1. amorphous InGaZnO4 of low density (5.24 g/cm³), Zn atom (bonded to 4 O; 3.59 Å from the defect) at an O vacancy (charge 0; the missing O was bonded to 2 In and 1 Zn; nearest metals In at 1.6 Å, In at 1.7 Å, Zn at 2.2 Å, Ga at 3.2 Å and Zn at 3.3 Å): LAK on r2SCAN geometries (remark: such values missed their lab check; a learned potential made the glass) electric quadrupole interaction constant C_Q(⁶⁷Zn) 25.0 MHz
2. amorphous oxide with a metal composition of In:Ga:Zn = 5:1:3, Zn atom (bonded to 4 O; 3.96 Å from the defect) at interstitial H (charge -1; as H on metal; nearest metals Zn at 1.7 Å, Ga at 1.7 Å, Zn at 2.8 Å, Zn at 2.9 Å and Ga at 3.1 Å): LAK on r2SCAN geometries (remark: such values missed their lab check; a learned potential made the glass; usually not the lowest form at this charge; includes a lasting rearrangement of the glass; the sign means little, as η is near 1) electric quadrupole interaction constant C_Q(⁶⁷Zn) -16.3 MHz
3. amorphous In-Ga-Zn oxide (In:Ga:Zn = 2:1:3), Zn atom (bonded to 4 O at 1.95 to 2.02 Å), defect-free, quenched sample 1: HSE06 on r2SCAN geometries (remark: such values missed their lab check; a learned potential made the glass) electric quadrupole interaction constant C_Q(⁶⁷Zn) 18.9 MHz
4. amorphous In-Ga-Zn oxide (In:Ga:Zn = 5:1:6), Zn atom (bonded to 4 O; 2.52 Å from the defect) at an O vacancy (charge +2; the missing O was bonded to 2 In and 2 Zn; nearest metals Zn at 2.3 Å, In at 2.4 Å, Zn at 2.5 Å, In at 2.6 Å and Zn at 3.0 Å): LAK on r2SCAN geometries (remark: such values missed their lab check; a learned potential made the glass) electric quadrupole interaction constant C_Q(⁶⁷Zn) 27.9 MHz